GGA-PBEsol predicts that the band of the Si-B stretch of BH2 bonded to two Si (mixed with the wag of BH2 bonded to two Si; motion of the slab's own bonds; the higher in wavenumber of 2 such; one mode per cell) at the reacting site after the step BH3(g) + H* → BH2* + H2(g) (at a surface Si atom) on hydrogen-terminated Si(001) 2×1 surface (cell area 2.4 nm²) (remark: not checked against measurements; the product may have lower forms; rough, from few k-points) has an infrared intensity (per cell, summed over both in-plane directions) of 72 km/mol.